Computed values

At the DFT-PBEsol level, a (100)-oriented surface of orthorhombic WTiSi₂ (Imm2, orthorhombic) (film 6.2 angstroms in thickness) shows a work function Φ of 3.9 eV.

According to r2SCAN+D3(BJ)-ATM, a 2D sheet of orthorhombic MoSSe (Pnma, orthorhombic) (3-layer slab) has an electron affinity χ of 4.1 eV.

According to RPBE, tetragonal ordered CdTe₀.₅S₀.₅ (P4̄m2, tetragonal) has a bulk elastic modulus of 39 GPa.

According to mBJ, a phosphorus atom occupying an oxygen lattice site (P(O)) (site 1 of 2) in orthorhombic ordered Ge₀.₅Si₀.₅O₂ (C222₁, orthorhombic) (substitution level 1/16) has a computed largest energy gap near the Fermi level of 4.433 eV and a computed energy gap between occupied and unoccupied states of 4.433 eV.

At the BLYP level, tetragonal HfTeF₂ (P4/mmm, tetragonal) (remark: doubtful: the gap is so narrow that the bands may be crossed or inverted) shows a computed bandgap energy of 0.1 eV.

According to DFT-PBE, MnFeNi2 (P4/mmm) has a magnetic moment of 1.9 μB/atom.

At the DFT-PBEsol level, a neutral sulfur vacancy (V(S)) in a sheet of ordered AlSe₀.₅S₀.₅ (simulation box of 36 atoms) shows a computed largest energy gap near the Fermi level of 1.215 eV and a computed energy gap between occupied and unoccupied states of 1.215 eV.

According to DFT-r2SCAN, the (100) surface of LuNi2B2C (I4/mmm) (5.1 Å film) has an electronic DOS in a window of about ±0.2 eV centered on the Fermi energy of 0.470 states/eV per atom.